Calculated properties

| Crystal | Space group | System | Theory | Remark | Result |
|---|---|---|---|---|---|
| orthorhombic PAsO4 | Pnma, No. 62 | 2D slab, 2 layers thick | r²SCAN+D3(BJ) | - | ionization potential (IP) 9.14 eV |
| monoclinic Li5Al4 | C2/m, No. 12 | substitutional germanium on the aluminum site (next to 3 Al and 11 Li), 1 in every 32 substituted | DFT (LDA) | - | DOS within ~0.4 eV of EF 0.161 states/eV per atom |
| monoclinic ordered BeCd0.5Zn0.5Te1.5Se0.5 | Cm, No. 8 | - | DFT (PBEsol) | - | average distance from Te to its 2 nearest neighbors 2.481 Å; average distance from Se to its 2 nearest neighbors 2.224 Å |
| rhombohedral Ta4C3 | R3m, No. 160 | - | DFT (PBEsol) | - | lattice parameter along the a axis 3.103 Å; length of lattice vector c 30.48 Å |
| monoclinic GaBAsN | Cm, No. 8 | - | DFT (PBEsol) | - | K0 144 GPa |
| rhombohedral ordered Na0.5Li0.5TaO3 | R3, No. 146 | - | DFT (LDA) | doubtful | hole effective mass mh* harmonically averaged over directions 2.180 m₀ |
| orthorhombic ordered Ge0.5Si0.5O2 | Cmmm, No. 65 | neutral germanium-on-silicon antisite defect, -1.5% equibiaxial strain parallel to (001) ({001} of the underlying tetragonal lattice), 24-atom simulation cell, pure elements as reservoirs | MACE-MPA-0 (machine-learned potential) | - | E_form 3.24 eV |
| Sn4Pb3GeSe8 | - | 2D slab | PET-MAD-S 1.6 (machine-learned potential) | - | alloy formation energy referenced to the corresponding SnGeSe2 and SnPbSe2 sheets 1.122 meV per atom |
| InGaNAs | P3m1 | - | PET-MAD-S 1.6 (machine-learned potential) | without LO-TO splitting | top zone-centre optical mode 504 cm^-1 |
| tetragonal PtCu2 | I4/mmm, No. 139 | neutral platinum-on-copper antisite defect, 27-atom supercell, Pt-rich conditions | DFT (r2SCAN) | - | E_form -0.19 eV |
| trigonal ordered Hg0.25Mg0.75S0.5Se0.5(11-20) | P3m1, No. 156 | 8.3 Å thin film | DFT (r2SCAN) | - | average distance from each atom to its closest neighbor 2.453 Å; slab thickness between the outermost nuclei 6.712 Å; shortest interatomic distance d_min 2.349 Å |
| rhombohedral ordered InP0.5Sb0.5 | R3m, No. 160 | - | SevenNet-0 (machine-learned potential) | - | volume per atom 31.4 Å³ per atom |